Calculated properties

When the complex formed by a substitutional carbon dopant and a hydrogen interstitial (C(Si)–H(i)) in diamond cubic Si (Fd-3m, No. 227) (charge 0, spin 1/2, about C3v symmetry, nucleus: Si with 4 Si at 2.34 to 2.36 Å, 3.55 Å from the atom with the most spin, mean of 3 alike) is calculated with DD-PBE0 on HSE06 geometries, the spin-up minus spin-down electron count in the atom's Voronoi cell is 0.032 electrons.
When the complex formed by oxygen substituting for carbon and a silicon vacancy (O(C)–V(Si)) in zinc-blende SiC (3C polytype, charge +1, spin 3/2, about C3v symmetry, nucleus: C with 3 Si at 1.84 to 1.85 Å, with the most spin, mean of 3 alike) is calculated with r2SCAN on HSE06 geometries (remark: a state with opposed spins is lower; not HSE06's ground state), the spin-up minus spin-down electron count in the atom's Voronoi cell is 0.763 electrons.